crystal; space group; theory; result
Au2 In1 Mg1; P2/m, monoclinic; r²SCAN; E_f -0.40 eV/atom
C17H15ClO; P-1; r2SCAN+rVV10; "C–H nearest-neighbor distance 1.08 Å; C–O nearest-neighbor distance 1.23 Å; first-neighbor distance r(C–C) 1.35 Å; C–Cl nearest-neighbor distance 1.74 Å"
Ba3CeMnS6; R-3c; r2SCAN+rVV10; "5p orbital population per Ba atom (occupied states) 6.0; centre of gravity of the occupied Ba 5p states with respect to the top of the valence band -12.87 eV; 5d orbital population per Ce atom (occupied states) 2.2; 4f orbital population per Ce atom (occupied states) 1.0; centre of gravity of the occupied Ce 4f states with respect to the top of the valence band -1.55 eV; 3d orbital population per Mn atom (occupied states) 5.3"
C15H12MoN2O6; P-1; r2SCAN+rVV10 shifted to the HSE06 gap; "refractive index in the long-wavelength limit 2.09; ε_∞ 4.37; 589 nm refractive index 2.32; long-wavelength birefringence 0.851; birefringence at 589 nm 1.365; lowest photon energy with direct absorption coefficient α_dir ≥ 1 μm⁻¹ 1.92 eV"
Co1 Ir1 Sb2 Zr2; Pm, monoclinic; r²SCAN; E_f -0.92 eV/atom
C12H28Br12Cu6N4Pb; R-3, rhombohedral; r2SCAN+rVV10; calculated spin-orbit-corrected direct band-gap energy 2.16 eV
Sc2NS; P63/mmc; r²SCAN; "ε′(633 nm) 7.6; ε_2 at 633 nm 8.3"
Cs2 F6 Te1; P-3m1, trigonal; r²SCAN; "m_e* (DOS) 4.1 m₀; effective conduction band density of states (300 K) 2.1e+20 cm^-3; spacing of the two lowest CBs 0.74 eV; effective mass of holes 13 m₀; hole density-of-states effective mass 22 m₀; effective density of states in the valence band at 300 K 2.5e+21 cm^-3"